compound, system, method, remark, "d_min(Br_ads···N_surf), nonbonded [Å]", largest change in Br–H bond distance upon adsorption [Å]
HBr on an AlN(0001) slab with NH2 on three out of four top Al atoms and NH3 on the others, "intact molecule, surface coverage 1.00 nm^-2", r2SCAN+rVV10, "the slab has an unscreened polarization field; at best metastable, as a reacted form is lower in r2SCAN+rVV10", 3.13, 0.008